DFT results

1. SiO₂(101) (α-cristobalite, 4.9 single silanols/nm²), band of the Si-O stretch of OH bonded to Si (mixed with the bend of OH bonded to Si; motion of the slab's own bonds; 10 modes per cell) at the reacting site before the step O-H* + HfCp2Cl2 → O-Hf(C5H5)2Cl* + HCl, simulation cell of 1.6 nm²: DFT-PBEsol (remark: such values missed their lab check in r2SCAN+rVV10) ω_harm (intensity-weighted mean) 913 cm⁻¹